DFT results

GeS (space group P21/m, No. 11), hydrogen interstitial / r²SCAN+rVV10 with HSE06 band edges (remark: The perfect crystal gains by a distortion that a defect or a carrier set off in another calculation, so it is probably unstable at 0 K, and these numbers are for the undistorted form) / no. of unpaired electrons for defect charge +1 0.00 / no. of unpaired electrons for defect charge 0 1
intermetallic MnCo2 (021) surface (space group Cmcm, No. 63), Mn-terminated, with Co beneath / DFT (r2SCAN) / atom-projected moment m of the Mn atoms closest to the surface 3.90 μ_B / atom-projected moment m of the Co atoms closest to the surface 2.14 μ_B
tetragonal Si3Ta5, dilute boron substitutional on silicon / DFT (r2SCAN) / heat of solution ΔH_sol at the solubility limit 0.15 eV / volume change of the host lattice -7.2 Å³ per solute atom
Mn3O24P6V (space group R3, No. 146) / DFT (r2SCAN) / magnetization 0.057 T / spin polarization ratio at the Fermi level 88 %
Sr2Mn2SnO8 (space group C2/m), (31-1) surface, ending in 2 O over Mn / r²SCAN+U / outward relaxation of surface O atoms relative to the slab center -0.08 Å
La2O2S3Sn (001) surface (space group Pnma, No. 62), terminated by a half layer of La4S6, with Sn beneath, from the bulk band edges / hybrid DFT (HSE06) / ionization potential 5.39 eV
tantalum manganese silicide (TaMnSi) (space group P-62m, No. 189), (11-21) facet, terminated by 2 Si, with 2 Ta beneath / DFT (r2SCAN) / work function 4.60 eV
AuAl0.476Ga1.524 (space group Fm-3m), random alloy / DFT (r2SCAN) / volume 18.6 Å^3/atom
N2SiSr (100) surface (space group P21/c, No. 14), Sr-terminated, with 2 N beneath, from the bulk band edges / DFT (r2SCAN) / ionization potential 2.21 eV
magnesium cadmium oxide (MgCd3O4) (space group Pmmm, No. 47), fluorine substitutional on oxygen, Wyck. 1e, frac. coords 0 0.5 0, defect's lowest-energy growth limit / r²SCAN with HSE06 band edges (remark: further charges may be stable; Its formation energy is below zero at every Fermi level, so either the crystal takes up this defect in bulk, or a competing phase that would limit it isn't listed) / defect formation energy E^f for a mid-gap Fermi level -0.92 eV
intermetallic Sr11In3Al4 (space group Fm-3m, No. 225), Al–In antisite pair, charge: 0 / DFT (r2SCAN) / defect formation energy E_form of a closely spaced antisite pair 0.43 eV
silver indium tungsten oxide (AgInW2O8) (space group P2/c, No. 13), indium-on-tungsten antisite / hybrid DFT (HSE06) (remark: further charges may be stable) / transition level ε(-/2-) measured from the VBM 1.02 eV / transition level ε(-/2-) measured down from the CBM 2.50 eV / transition level ε(2-/3-) measured from the VBM 2.66 eV / transition level ε(2-/3-) measured down from the CBM 0.86 eV
barium platinum chloride (BaPtCl6) (space group C2/c, No. 15), vacancy on the chlorine sublattice, 8f (0.02, 0.19, 0.95) / r²SCAN+rVV10 with HSE06 band edges / emission FWHM at 300 K for electron capture in charge state +1 0.48 eV
mercury cadmium selenide (HgCdSe2) (space group I-42d, No. 122), (102) facet, HgCdSe2-terminated, with HgCdSe2 beneath / r²SCAN+rVV10 / E_surf 0.38 J m⁻²
indium gallium nitride (In3GaN4) (space group Cm, No. 8), silicon substitutional on gallium, chemical potentials set by the host's decomposition products / r²SCAN with HSE06 band edges (remark: further charges may be stable; Its formation energy is below zero at every Fermi level, so either the crystal takes up this defect in bulk, or a competing phase that would limit it isn't listed) / defect formation energy E^f for a mid-gap Fermi level -0.62 eV
mercury technetium bromide (HgTcBr4) (space group P-1, No. 2) / r²SCAN+rVV10 / monolayer ionization energy 5.43 eV / χ (monolayer) 4.48 eV / monolayer thickness t (top to bottom atomic plane) 4.21 Å / bulk interlayer spacing 6.74 Å / nearest atom-pair distance across the interlayer gap 3.60 Å